Computed values

FeB-type titanium monosilicide (100) surface, d_slab = 16.1 Å by GGA-PBEsol -> density of states within about 0.2 eV of the Fermi level 0.497 states/eV per atom
CuPt-ordered InAs0.5Sb0.5 (11-20) surface, d_slab = 6.6 Å by vdW-DF-C09 -> electron affinity 4.51 eV